Compound, Space group, Case, Theory, Remark, Result
Ta(NMe2)5 adsorbed on bare bixbyite Y2O3(111), -, "coverage 0.52 per nm², intact", r²SCAN+rVV10, not checked against measurements, adsorption energy (negative if bound) -2.32 eV
amorphous Si3N4 with 4.3 NH2 and 4.3 NH per nm², -, "reaction N-H* + HfCl4 → N-HfCl3* + HCl at a full inhibitor layer of butanoic acid (bound by nPrCOOH + NH2* → C4H7O2* + NH3; 4.3 per nm²), less one molecule per cell,, 1.16 nm² cell", r²SCAN+rVV10, not checked against measurements; its edge-sharing tetrahedra may be unusually reactive; one patch of a glass that a learned potential made; the slab has a lower form, "transition-state energy (relative to the separated reactants) 0.14 eV; activation barrier (from the adsorbed state) 1.64 eV; shift of the transition-state energy by the inhibitor (inhibited less uninhibited surface, each at its best site) 1.43 eV; reaction energy (from the separated reactants to the adsorbed products) -0.45 eV; reaction energy (from the separated reactants to the separated products) -0.27 eV"
Ru(0001) slab with H adatoms in threefold fcc sites at full monolayer coverage, -, "C atom (bonded to 2 H and 2 C; one of 2 alike) of intact adsorbed 3-hexyne, coverage 0.99 per nm²", PBEsol ΔSCF on r²SCAN+rVV10 geometries, "its lab check passed, but had no case like this; at best metastable, as a reacted form is lower; a bond of the surface opens", "core-level C 1s binding energy (from the Fermi level, calibrated to one measured line) 284.52 eV"
the reaction Ni(PF3)4* → Ni(PF3)3* + PF3* on Al/Ni-terminated NiAl(110), -, -, harmonic transition-state theory on optB88-vdW//rev-vdW-DF2, the same calculation in rev-vdW-DF2 missed its lab check on barriers, "log10 of the forward rate constant in s⁻¹ (200 °C) 1.1; log10 of the forward rate constant in s⁻¹ (300 °C) 3.3; log10 of the forward rate constant in s⁻¹ (400 °C) 4.9; log10 of the backward rate constant in s⁻¹ (300 °C, per site at unit coverages) -5.8; log10 of the reaction probability per collision from the gas (300 °C) -9.2"
InCl3 on clean amorphous InGaZnO4, -, "coverage 0.86 per nm², intact", ωB97M-V//r²SCAN+rVV10, "not checked against measurements; one small patch, and a learned potential made the glass; counts from the monomer, though the vapour can be largely dimers", adsorption energy (negative if bound) -3.53 eV
bare W(110), -, "reaction Hf(NMe2)4 → Hf(NMe2)3* + NMe2* (Hf(NMe2)4 = tetrakis(dimethylamido)hafnium) at a full inhibitor layer of 3-hexyne (bound by hexyne → C6H9* + ½ H2; 3.4 per nm²), 1.48 nm² cell, gas at 10 Pa", transition-state theory on rev-vdW-DF2//r²SCAN+rVV10, "not checked against measurements; from a constrained structure, not a true saddle; with estimated vibrations", log10 of the rate constant of the reaction from the adsorbed state in s⁻¹ (250 °C) -27.3
amorphous 5:1:6 indium-gallium-zinc oxide, -, "In atom (bonded to 6 O; 3.09 Å from the defect) at interstitial H (charge +1; as a hydroxyl; nearest metals Zn at 2.2 Å, Zn at 2.5 Å, In at 2.6 Å, In at 2.7 Å and Ga at 2.9 Å)", HSE06 on r²SCAN geometries, "such values missed their lab check, which had only other elements; a learned potential made the glass", quadrupole coupling C_Q of ¹¹⁵In -201 MHz
Ta4N3, I4/mmm, "W migration by the vacancy mechanism, an ordered alloy, on Ta's site, paired with a vacancy of Ta", optB86b-vdW on r²SCAN geometries, the same calculation in r2SCAN missed its lab check; a lower path may be missing, activation energy of diffusion at a fixed vacancy concentration 3.85 eV
"S-covered Ni(111) at a coverage of 9.6 S atoms/nm², starting from the clean surface", -, "reaction H2S(g) → S(surface) + H2(g), 0.62 nm² cell", r²SCAN+rVV10, "this method missed its lab check; a rebuilt layer, which a real surface needn't reach; its electronic state is in doubt", mean reaction energy (from zero up to this coverage) -1.47 eV
polar orthorhombic HfO2 (space group 29) with cation-site Al at 6.25% and compensating O vacancies on 1.56% of the O sublattice, -, "(111) film at +2% biaxial strain, one quasi-random Hf30Al2O63 cell", r²SCAN+rVV10, -, effective coordination number of Al 5.1; mean bond length of Al 1.912 Å; effective coordination number of Hf 6.5; mean bond length of Hf 2.125 Å; effective coordination number of O 3.3; mean bond length of O 2.111 Å
Br2 adsorbate on a clean RuAl(110) substrate, -, "coverage 1.00 per nm², reacted: split into 2 × Br (on Ru), 1 Br-Br bond opened", RPBE, -, shortest bond from adsorbate Br to surface Ru 2.59 Å
anatase TiO2 with 1 Si for Ti in 8 formula units, -, "(101) film at +2% biaxial strain, space group Cm, the ideal anatase cell's axes, single domain at 0 K and fixed strain", r²SCAN+rVV10 with PBEsol's Born charges and ε∞, this method missed its lab check, mean static permittivity 44.5; static permittivity normal to the film 35.3; static permittivity along a 38.5; static permittivity along b 70.5; static permittivity along c 24.6